DFT results

| formula | symmetry | functional | remark | N(E) within ~0.4 eV of EF [states/eV per atom] |
|---|---|---|---|---|
| pyrite-type NiS2 | Pa-3 | PBE | - | 0.761 |
| CaIn₂Si₂ | P4mm | TPSS | doubtful | 0.181 |